DFT results

amorphous HfO<sub>2</sub> with 6.7 OH per nm² after the reaction O-H* + Ru(EtCp)(NC4H4) → O-Ru(EtCp)* + pyrrole, H2 adsorbed, surface cell area 1.19 nm²; r2SCAN+rVV10 (remark: not checked against measurements; one patch of a glass that a learned potential made); ΔE<sub>ads</sub> for the molecularly adsorbed state (negative = stable): -0.12 eV